Calculated properties

| Crystal | Symmetry | System | Theory | Remark | Result |
|---|---|---|---|---|---|
| CuGaSeTe | R3m | - | WC | - | density of states within about 0.2 eV of the Fermi level 0.276 states/eV per atom |
| Ta2N | P-31m | (0001) biaxial strain, ε = +1.5% | r2SCAN meta-GGA | - | density of states within about 0.2 eV of the Fermi level 0.331 states/eV per atom; energy relative to the unstrained cell 9.258 meV/atom; mean in-plane stress, positive in tension 7.439 GPa |
| LuTeSe2O | P4/nmm | - | r2SCAN meta-GGA | - | density of states within about 0.2 eV of the Fermi level 0.138 states/eV per atom |
| L12 TiCo3 | Pm-3m | -1.5% biaxial strain in the (110) plane | LDA+SOC | - | density of states within about 0.2 eV of the Fermi level 1.394 states/eV per atom; largest spin moment on one atom 0.113 μB; largest orbital moment on one atom, in size 0.007 μB |
| BaCrS2 | P4/nmm | ε_biax = +3% in the (001) plane, all other strains zero | WC | - | density of states within about 0.2 eV of the Fermi level 0.166 states/eV per atom; spin polarisation near the Fermi level 84.90 %; largest spin moment on one atom 3.711 μB |
| SrMg2Hg6 | Immm | - | HSE06 hybrid DFT | - | density of states within about 0.2 eV of the Fermi level 0.319 states/eV per atom |
| Ti2MnIr2PdSn2 | P-4m2 | - | GGA-PBEsol | - | density of states within about 0.2 eV of the Fermi level 0.459 states/eV per atom |
| Pb2CSn | Ama2 | +1% biaxial strain in the (001) plane | WC | - | density of states within about 0.2 eV of the Fermi level 0.332 states/eV per atom |
| AuGe4BiSb4 | P2 | at 3 GPa | GGA-PBEsol | - | density of states within about 0.2 eV of the Fermi level 0.450 states/eV per atom |
| 1T-NbS2 | P-3m1 | +1% uniaxial strain along [11-20] | vdW-DF | - | density of states within about 0.2 eV of the Fermi level 0.648 states/eV per atom; mean Fermi velocity 4.188 10⁵ m/s |
| PbGeP2 | I-42d | - | GGA-PBEsol | - | density of states within about 0.2 eV of the Fermi level 0.042 states/eV per atom |
| Sc6BC | P2/m | (001) biaxial strain, ε = -1.6% | r2SCAN meta-GGA | - | density of states within about 0.2 eV of the Fermi level 1.012 states/eV per atom; energy relative to the unstrained cell 5.939 meV/atom; mean in-plane stress, positive in tension -2.857 GPa |
| Fe3Zn | I4/mmm | - | GGA-PBEsol | - | density of states within about 0.2 eV of the Fermi level 0.725 states/eV per atom; mean Fermi velocity 3.118 10⁵ m/s; spin polarisation near the Fermi level -27.61 %; largest spin moment on one atom 2.361 μB; energy relative to the Fm-3m structure -16.00 meV/atom |
| InGeP | P63mc | at the lattice parameters of NaGeP | GGA-PBEsol | - | density of states within about 0.2 eV of the Fermi level 0.378 states/eV per atom |
| Mo5WRu4 | P4/mmm | - | r²SCAN+SOC | - | density of states within about 0.2 eV of the Fermi level 1.222 states/eV per atom |
| 1T-PtSe2 | P-3m1 | under +2.25% shear between [1-100] and [11-20] | r²SCAN-L | - | density of states within about 0.2 eV of the Fermi level 0.166 states/eV per atom; mean Fermi velocity 3.287 10⁵ m/s |
| Mn6GaGe | P4/mmm | - | r²SCAN+rVV10 | - | density of states within about 0.2 eV of the Fermi level 0.620 states/eV per atom; spin polarisation near the Fermi level -19.33 %; largest spin moment on one atom 3.793 μB |
| CuAgPtNiAl4 | Pmmm | - | r2SCAN meta-GGA | - | density of states within about 0.2 eV of the Fermi level 0.210 states/eV per atom |
| IrPtGe2Si2 | R-3m | - | BLYP | - | density of states within about 0.2 eV of the Fermi level 0.218 states/eV per atom |
| Fe2AgIn3 | P4/mmm | - | HSE06 hybrid DFT | doubtful: it relaxed to a cell whose proportions differ from the given one's by over 8% | density of states within about 0.2 eV of the Fermi level 0.249 states/eV per atom; spin polarisation near the Fermi level -5.60 %; largest spin moment on one atom 2.878 μB |
| TaRh3B | Pm-3m | on the lattice of HfRh3B | rSCAN | - | density of states within about 0.2 eV of the Fermi level 1.328 states/eV per atom |
| PtPd5As | P4/mmm | (001) biaxial strain, ε = +1.5% | r²SCAN+rVV10 | - | density of states within about 0.2 eV of the Fermi level 0.641 states/eV per atom |
| PtCo2CuAl4 | R-3m | at the lattice parameters of NiCo2CuAl4 | GGA-PBEsol | - | density of states within about 0.2 eV of the Fermi level 0.301 states/eV per atom |
| MnPd3Zn4 | P4/mmm | (001) biaxial strain, ε = -2% | r2SCAN meta-GGA | - | density of states within about 0.2 eV of the Fermi level 0.425 states/eV per atom; spin polarisation near the Fermi level -12.88 %; largest spin moment on one atom 3.472 μB |
| La4GeAsTe2 | P2/m | (010) biaxial strain, ε = -0.5% | HSE06 hybrid DFT | - | density of states within about 0.2 eV of the Fermi level 0.278 states/eV per atom; energy relative to the unstrained cell 0.586 meV/atom; mean in-plane stress, positive in tension -0.608 GPa |
| Ti3NbC2N2 | R3m | uniaxial strain ε = -1.5% along [11-20] | r2SCAN meta-GGA | - | density of states within about 0.2 eV of the Fermi level 0.358 states/eV per atom; energy relative to the unstrained cell 3.347 meV/atom; uniaxial stress, positive in tension -7.162 GPa |
| ZnAuAlTe4 | I-4 | - | r2SCAN meta-GGA | - | density of states within about 0.2 eV of the Fermi level 0.781 states/eV per atom |
| NbAg3 | P4/nmm | uniaxial strain ε = -0.5% along [001] | DFT-LDA | - | density of states within about 0.2 eV of the Fermi level 0.425 states/eV per atom; energy relative to the unstrained cell 0.153 meV/atom; uniaxial stress, positive in tension -0.636 GPa |
| ordered Sn0.5Ge0.5Pb3 | Pmm2 | at a pressure of 1.5 GPa | DFT-LDA | - | density of states within about 0.2 eV of the Fermi level 0.259 states/eV per atom |
| Ti2Au4Cd3 | P-3m1 | - | r2SCAN meta-GGA | - | density of states within about 0.2 eV of the Fermi level 0.614 states/eV per atom |
| V2CrMn3 | R-3m | - | GGA-PBEsol | - | density of states within about 0.2 eV of the Fermi level 1.787 states/eV per atom |
| MgZr3Ir2NiIn2 | Amm2 | - | HSE03+SOC | - | density of states within about 0.2 eV of the Fermi level 0.480 states/eV per atom |